| crystal | system | theory | remark | result |
|---|---|---|---|---|
| the reaction Ru(C6H6)(chd)* + O* → Ru(cyclo[CCHCHCHCHCH])(chd)* + OH* on Ru(10-11) | chd: 1,3-cyclohexadiene | harmonic transition-state theory on r2SCAN+rVV10//rev-vdW-DF2 | the same calculation in rev-vdW-DF2 missed its lab check on barriers; an adsorbate's ring lies on the surface, and has nearly left its metal | log10 of the reverse rate coefficient in s⁻¹ per surface site at 300 °C, for unit coverages of the reacting species -23.0 |
| N2O* → NO* + N* on EtCp-precovered Ir(111) (1.9 EtCp/nm²) | A = 1.61 nm² | harmonic transition-state theory on optB88-vdW//rev-vdW-DF2 | the same calculation in rev-vdW-DF2 missed its lab check on clean surfaces' barriers; the layer rearranges into a lower form than its reference | log10 of the reverse rate coefficient in s⁻¹ per surface site at 300 °C, for unit coverages of the reacting species -0.1 |
| reaction Rh(acac)(cod)* → Rh(CH3C(O)CHC(CH2)O)(cod)* + H* on Rh(100) | acac: acetylacetonate, cod: 1,5-cyclooctadiene | harmonic transition-state theory on r2SCAN+rVV10//rev-vdW-DF2 | the same calculation in rev-vdW-DF2 missed its lab check on barriers; a bond is so stretched that an adsorbate may be little more than its pieces | log10 of the reverse rate coefficient in s⁻¹ per surface site at 300 °C, for unit coverages of the reacting species 4.5 |
| dissociation of adsorbed CH3CH2OH into adsorbed CH2CH2OH and H on I-precovered Mo(110) (5.3 I atoms per nm²) | A = 1.12 nm² | harmonic transition-state theory on RPBE//rev-vdW-DF2 | the barrier may be too high, as the path starts above the reactants' lowest state | log10 of the reverse rate coefficient in s⁻¹ per surface site at 300 °C, for unit coverages of the reacting species 3.7; log10 of the reactive uptake coefficient at 300 °C, excluding site blocking by the layer -20.7 |